Al23Hf14.1O62.8 glass; r²SCAN+rVV10 (remark: a learned potential made the glass); average Born effective charge of Al 2.89 e; average Born effective charge of Hf 4.66 e; average Born effective charge of O -2.12 e
amorphous Ti56Zr35Al9 oxide; r²SCAN+rVV10 (remark: a learned potential made the glass); average Born effective charge of Al 3.25 e; average Born effective charge of O -2.53 e; average Born effective charge of Ti 4.96 e; average Born effective charge of Zr 5.33 e